Calculated properties

Crystal; Space group; Method; Remark; Result
GeSe3TeZr; Cmc21, orthorhombic; r2SCAN+rVV10; -; "elastic constant C11 109 GPa; elastic constant C12 11.5 GPa; elastic constant C13 14.4 GPa; elastic constant C22 25.3 GPa; elastic constant C23 17.3 GPa; elastic constant C33 63.5 GPa"
Sc2HfPt3; Immm; r²SCAN; -; "elastic constant C44 67.8 GPa; elastic constant C55 35.9 GPa; elastic constant C66 72.3 GPa"
Ba3Zn2Sb2As2; C2/m; r2SCAN+rVV10; -; "elastic constant C44 34.6 GPa; elastic constant C55 25.4 GPa; elastic constant C66 24.4 GPa; elastic constant C15 6.5 GPa; elastic constant C25 4.2 GPa; elastic constant C35 8.2 GPa"
La6ScZn2; C2/m, monoclinic; r²SCAN; -; elastic constant C46 -0.3 GPa
weberite-type Ag2CrF7Mg; Imma, orthorhombic; r2SCAN+U; -; "elastic constant C11 144 GPa; elastic constant C12 70.0 GPa; elastic constant C13 56.3 GPa; elastic constant C22 120 GPa; elastic constant C23 63.2 GPa; elastic constant C33 103 GPa"
AlCCo2La2; Immm, orthorhombic; r²SCAN; -; "elastic constant C11 153 GPa; elastic constant C12 65.9 GPa; elastic constant C13 60.5 GPa; elastic constant C22 224 GPa; elastic constant C23 34.0 GPa; elastic constant C33 115 GPa"
MgPd4Zn5; P4/mmm, tetragonal; r²SCAN; elastically unstable; "elastic constant C11 134 GPa; elastic constant C12 140 GPa; elastic constant C13 97.7 GPa; elastic constant C33 141 GPa; elastic constant C44 77.8 GPa; elastic constant C66 80.9 GPa"
Sc8Ge3Se4S; R-3m; r²SCAN; -; "elastic constant C11 157 GPa; elastic constant C12 43.6 GPa; elastic constant C13 52.6 GPa; elastic constant C33 146 GPa; elastic constant C44 67.5 GPa; elastic constant C14 -15.0 GPa"
YScZn2Sn2; P63/mmc; r²SCAN; -; "elastic constant C11 155 GPa; elastic constant C12 50.6 GPa; elastic constant C13 47.1 GPa; elastic constant C33 77.7 GPa; elastic constant C44 55.4 GPa"
MnIn2Se3S; P1; r2SCAN+rVV10; -; "elastic constant C11 45.2 GPa; elastic constant C12 28.2 GPa; elastic constant C13 28.7 GPa; elastic constant C22 45.2 GPa; elastic constant C23 28.7 GPa; elastic constant C33 49.8 GPa"
V2WRh9; R-3m; r²SCAN; -; "elastic constant C11 510 GPa; elastic constant C12 181 GPa; elastic constant C13 167 GPa; elastic constant C33 553 GPa; elastic constant C44 128 GPa; elastic constant C14 -9.8 GPa"
Ba4P4Sn; P42/nmc, tetragonal; r2SCAN+rVV10; -; "elastic constant C11 67.7 GPa; elastic constant C12 36.4 GPa; elastic constant C13 29.3 GPa; elastic constant C33 65.8 GPa; elastic constant C44 17.9 GPa; elastic constant C66 32.5 GPa"
Ga3Pd2PtSc3; P-62m, hexagonal; r²SCAN; -; "elastic constant C11 199 GPa; elastic constant C12 95.6 GPa; elastic constant C13 107 GPa; elastic constant C33 125 GPa; elastic constant C44 42.6 GPa"
Y2Ge3; Immm; r²SCAN; -; "elastic constant C44 46.1 GPa; elastic constant C55 68.5 GPa; elastic constant C66 49.0 GPa"
nitromagnesite (Mg(NO3)2·6H2O); -; r2SCAN+rVV10; -; elastic constant C46 -1.8 GPa
BMnTa; P-62m, hexagonal; r²SCAN; -; "elastic constant C11 575 GPa; elastic constant C12 166 GPa; elastic constant C13 178 GPa; elastic constant C33 555 GPa; elastic constant C44 241 GPa"
beta-rubidium carbonate; Pnma, orthorhombic; r²SCAN; elastically unstable; "elastic constant C44 19.4 GPa; elastic constant C55 5.5 GPa; elastic constant C66 -9.0 GPa"
AlPd; R-3, rhombohedral; r²SCAN; -; elastic constant C15 -5.9 GPa
AlInN2; Pmc21, orthorhombic; r²SCAN; -; "elastic constant C11 295 GPa; elastic constant C12 117 GPa; elastic constant C13 93.8 GPa; elastic constant C22 297 GPa; elastic constant C23 106 GPa; elastic constant C33 326 GPa"
Au2CuMg; P4/mmm, tetragonal; r²SCAN; -; "elastic constant C11 160 GPa; elastic constant C12 92.5 GPa; elastic constant C13 114 GPa; elastic constant C33 132 GPa; elastic constant C44 57.5 GPa; elastic constant C66 26.2 GPa"
Co(SO4)F; P-1; r2SCAN+U; -; "elastic constant C11 104 GPa; elastic constant C12 43.8 GPa; elastic constant C13 25.5 GPa; elastic constant C22 100 GPa; elastic constant C23 37.2 GPa; elastic constant C33 137 GPa"
alpha-zirconium diiodide; -; r2SCAN+rVV10; -; "elastic constant C44 8.6 GPa; elastic constant C55 4.1 GPa; elastic constant C66 33.4 GPa; elastic constant C15 1.8 GPa; elastic constant C25 -1.5 GPa; elastic constant C35 -0.9 GPa"
C15H11NO4; P-1, triclinic; r2SCAN+rVV10; -; "elastic constant C11 23.6 GPa; elastic constant C12 8.8 GPa; elastic constant C13 10.1 GPa; elastic constant C22 24.8 GPa; elastic constant C23 14.2 GPa; elastic constant C33 27.3 GPa"
BK2NaP2; C2/m, monoclinic; r2SCAN+rVV10; -; "elastic constant C44 11.3 GPa; elastic constant C55 15.7 GPa; elastic constant C66 7.1 GPa; elastic constant C15 0.1 GPa; elastic constant C25 2.7 GPa; elastic constant C35 -4.3 GPa"
CoMnP2O7; P1; r2SCAN+U; -; "elastic constant C44 67.7 GPa; elastic constant C55 70.1 GPa; elastic constant C66 72.4 GPa; elastic constant C14 -4.2 GPa; elastic constant C15 5.1 GPa; elastic constant C16 3.6 GPa"
CuNi8Zr3; R3m, rhombohedral; r²SCAN; -; "elastic constant C11 311 GPa; elastic constant C12 133 GPa; elastic constant C13 118 GPa; elastic constant C33 308 GPa; elastic constant C44 72.1 GPa; elastic constant C14 -9.3 GPa"
Al2BiLaO6; Imm2, orthorhombic; r²SCAN; -; "elastic constant C44 150 GPa; elastic constant C55 62.3 GPa; elastic constant C66 146 GPa"
Al5CuFeLa; Imm2, orthorhombic; r²SCAN; -; "elastic constant C44 56.3 GPa; elastic constant C55 64.3 GPa; elastic constant C66 83.2 GPa"
In3Rh4Ti; I4/mmm, tetragonal; r²SCAN; -; "elastic constant C11 262 GPa; elastic constant C12 125 GPa; elastic constant C13 157 GPa; elastic constant C33 226 GPa; elastic constant C44 91.0 GPa; elastic constant C66 99.6 GPa"
FePPdPt4; P4/mmm, tetragonal; r²SCAN; -; "elastic constant C11 317 GPa; elastic constant C12 213 GPa; elastic constant C13 168 GPa; elastic constant C33 339 GPa; elastic constant C44 66.2 GPa; elastic constant C66 139 GPa"
CrSi4O10; P-1; r2SCAN+U; -; "elastic constant C24 10.8 GPa; elastic constant C25 -5.7 GPa; elastic constant C26 -14.4 GPa; elastic constant C34 -2.5 GPa; elastic constant C35 1.1 GPa; elastic constant C36 -2.1 GPa"
As4MoTi; Cm, monoclinic; r²SCAN; -; "elastic constant C44 115 GPa; elastic constant C55 89.9 GPa; elastic constant C66 84.9 GPa; elastic constant C15 4.8 GPa; elastic constant C25 14.3 GPa; elastic constant C35 -10.9 GPa"